Computed values

amorphous In-Ga-O with In:Ga = 2:1, O atom (bonded to 3 In and 1 Ga; 3.44 Å from the defect) at interstitial H (charge -1; as H on metal; nearest metals In at 2.0 Å, In at 2.0 Å, Ga at 3.0 Å, Ga at 3.2 Å and In at 3.5 Å)
functional: DFT-r2SCAN
remark: such values missed their lab check; a learned potential made the glass; usually not the lowest form at this charge; includes a lasting rearrangement of the glass
C_Q (e²qQ/h) of ¹⁷O: -3.65 MHz
η_Q: 0.45

amorphous In-Ga oxide (In:Ga = 1:5), O atom (bonded to 2 In and 1 Ga; 2.76 Å from the defect) at an O vacancy holding one H (charge -1; as H on metal; the missing O was bonded to 3 Ga; nearest metals Ga at 1.7 Å, Ga at 1.8 Å, Ga at 2.2 Å, In at 3.2 Å and Ga at 3.4 Å)
functional: HSE06 on r2SCAN geometries
remark: such values missed their lab check; a learned potential made the glass; metals trap two of the electrons, and in HSE06 such forms are almost never as stable as charge +1
C_Q (e²qQ/h) of ¹⁷O: 5.33 MHz

amorphous In-Ga-Zn-O (In:Ga:Zn = 3:1:1), O atom (bonded to 2 In and 1 Ga; 3.90 Å from the defect) at an O vacancy (charge 0; the missing O was bonded to 2 In and 2 Zn; nearest metals Zn at 1.4 Å, Zn at 1.5 Å, In at 2.4 Å, In at 2.6 Å and Zn at 3.6 Å)
functional: DFT-r2SCAN
remark: such values missed their lab check; a learned potential made the glass
C_Q (e²qQ/h) of ¹⁷O: 6.06 MHz
η_Q: 0.27

amorphous In-Zn-O with In:Zn = 5:1, O atom (bonded to 3 In and 1 Zn; 2.65 Å from the defect) at an O vacancy with one H 4.1 Å away (charge +1; as H on metal; the missing O was bonded to 4 In; the metals nearest to the vacant site are In at 2.2 Å, In at 2.3 Å, In at 2.5 Å, In at 2.7 Å and Zn at 2.9 Å)
functional: DFT-r2SCAN
remark: such values missed their lab check; a learned potential made the glass
C_Q (e²qQ/h) of ¹⁷O: -1.89 MHz
η_Q: 0.85

amorphous Ga-Zn-O with Ga:Zn = 2:1, O atom (bonded to 2 Ga and 1 Zn; 3.27 Å from the defect) at an O vacancy (charge +2; the missing O was bonded to 2 Ga and 1 Zn; nearest metals Ga at 2.0 Å, Ga at 2.4 Å, Zn at 2.9 Å, Ga at 3.0 Å and Zn at 3.7 Å)
functional: DFT-r2SCAN
remark: such values missed their lab check; a learned potential made the glass; includes a lasting rearrangement of the glass
C_Q (e²qQ/h) of ¹⁷O: 4.50 MHz
η_Q: 0.88

amorphous In-Zn-O with In:Zn = 1:5, O atom (bonded to 4 Zn; 3.04 Å from the defect) at interstitial H (charge -1; as H on metal; nearest metals Zn at 1.7 Å, In at 1.9 Å, Zn at 2.7 Å, Zn at 2.8 Å and Zn at 3.0 Å)
functional: DFT-r2SCAN
remark: such values missed their lab check; a learned potential made the glass; usually not the lowest form at this charge; includes a lasting rearrangement of the glass
C_Q (e²qQ/h) of ¹⁷O: 2.36 MHz
η_Q: 0.80

amorphous In-Ga-Zn-O (In:Ga:Zn = 1:3:2), O atom (bonded to 2 Ga and 1 Zn; 2.88 Å from the defect) at interstitial H (charge -1; as H on metal; nearest metals Ga at 1.8 Å, In at 2.1 Å, Ga at 2.5 Å, Zn at 2.6 Å and Ga at 2.6 Å)
functional: DFT-r2SCAN
remark: such values missed their lab check; a learned potential made the glass; usually not the lowest form at this charge
C_Q (e²qQ/h) of ¹⁷O: -4.43 MHz
η_Q: 0.72

amorphous In-Ga-Zn oxide (In:Ga:Zn = 2:3:1), O atom (bonded to 2 In and 2 Ga; 3.51 Å from the defect) at interstitial H (charge +1; as a hydroxyl; nearest metals Ga at 2.5 Å, Ga at 2.6 Å, Ga at 2.6 Å, Zn at 2.7 Å and In at 2.8 Å)
functional: LAK on r2SCAN geometries
remark: such values missed their lab check; a learned potential made the glass
C_Q (e²qQ/h) of ¹⁷O: -2.04 MHz

amorphous In-Ga-Zn-O (In:Ga:Zn = 2:1:3), O atom (neighbours Zn at 1.85 Å (which has 3 O), Zn at 1.93 Å (4 O), In at 2.07 Å (5 O); 3.37 Å from the defect) at an O vacancy (charge +2; the missing O was bonded to 1 Ga and 3 Zn; nearest metals Zn at 2.3 Å, Zn at 2.4 Å, Zn at 2.6 Å, Ga at 3.0 Å and Zn at 3.4 Å)
functional: HSE06 on r2SCAN geometries
remark: such values missed their lab check; a learned potential made the glass
C_Q (e²qQ/h) of ¹⁷O: 4.70 MHz
η_Q: 0.36

amorphous Ga-Zn oxide (Ga:Zn = 1:1), O atom (bonded to 3 Ga and 1 Zn at 1.83 to 2.21 Å), defect-free, quenched sample 3
functional: LAK on r2SCAN geometries
remark: such values missed their lab check; a learned potential made the glass; the sign means little, as η is near 1
C_Q (e²qQ/h) of ¹⁷O: -2.88 MHz

amorphous In-Zn oxide (In:Zn = 1:1), O atom (bonded to 1 In and 3 Zn; 3.15 Å from the defect) at interstitial H (charge +1; as a hydroxyl; nearest metals Zn at 2.5 Å, Zn at 2.5 Å, Zn at 2.5 Å, In at 2.7 Å and In at 2.8 Å)
functional: DFT-r2SCAN
remark: such values missed their lab check; a learned potential made the glass; includes a lasting rearrangement of the glass
C_Q (e²qQ/h) of ¹⁷O: -2.10 MHz
η_Q: 0.38

amorphous Ga-Zn-O with Ga:Zn = 1:2, O atom (bonded to 2 Ga and 1 Zn; to 1 Ga and 3 Zn without the defect; 3.47 Å from the defect) at an O vacancy holding one H (charge +1; as H on metal; the missing O was bonded to 1 Ga and 3 Zn; nearest metals Zn at 1.7 Å, Zn at 2.3 Å, Zn at 2.5 Å, Zn at 2.6 Å and Ga at 3.3 Å)
functional: DFT-r2SCAN
remark: such values missed their lab check; a learned potential made the glass; includes a lasting rearrangement of the glass
C_Q (e²qQ/h) of ¹⁷O: 2.46 MHz
η_Q: 0.51

amorphous In-Zn-O with In:Zn = 1:3, O atom (bonded to 4 Zn; 2.79 Å from the defect) at interstitial H (charge -1; as H on metal; nearest metals Zn at 1.6 Å, Zn at 1.7 Å, Zn at 2.0 Å, Zn at 2.6 Å and Zn at 3.4 Å)
functional: LAK on r2SCAN geometries
remark: such values missed their lab check; a learned potential made the glass; usually not the lowest form at this charge
C_Q (e²qQ/h) of ¹⁷O: 2.31 MHz

amorphous In-Ga-Zn-O (In:Ga:Zn = 1:4:1), O atom (of a hydroxyl; neighbours Ga at 1.88 Å (which has 4 O), In at 2.10 Å (6 O); H at 0.974 Å; 0.97 Å from the defect) at interstitial H (charge -1; as a hydroxyl; nearest metals Ga at 2.5 Å, Ga at 2.6 Å, In at 2.8 Å, Ga at 2.8 Å and Ga at 3.6 Å)
functional: DFT-r2SCAN
remark: such values missed their lab check; a learned potential made the glass; metals trap two of the electrons, and in HSE06 such forms are almost never as stable as charge +1; the sign means little, as η is near 1
C_Q (e²qQ/h) of ¹⁷O: 6.66 MHz
η_Q: 0.94

amorphous In-Ga-O with In:Ga = 1:2, O atom (of a hydroxyl; neighbours Ga at 1.93 Å (which has 4 O), In at 2.28 Å (7 O); H at 1.003 Å; 1.0 Å from the defect) at interstitial H (charge -1; as a hydroxyl; nearest metals Ga at 2.4 Å, In at 2.6 Å, Ga at 2.7 Å, Ga at 2.8 Å and Ga at 3.1 Å)
functional: DFT-r2SCAN
remark: such values missed their lab check; a learned potential made the glass; metals trap two of the electrons, and in HSE06 such forms are almost never as stable as charge +1; includes a lasting rearrangement of the glass
C_Q (e²qQ/h) of ¹⁷O: -4.33 MHz
η_Q: 0.84

amorphous In-Zn oxide (In:Zn = 2:1), O atom (neighbours In at 2.04 Å (which has 5 O), In at 2.10 Å (5 O), In at 2.20 Å (5 O); 2.56 Å from the defect) at an O vacancy holding one H (charge +1; as H on metal; the missing O was bonded to 3 In and 1 Zn; nearest metals In at 2.3 Å, In at 2.4 Å, In at 2.4 Å, Zn at 2.7 Å and In at 2.9 Å)
functional: HSE06 on r2SCAN geometries
remark: such values missed their lab check; a learned potential made the glass; the structure isn't a minimum in HSE06; includes a lasting rearrangement of the glass
C_Q (e²qQ/h) of ¹⁷O: 4.24 MHz
η_Q: 0.35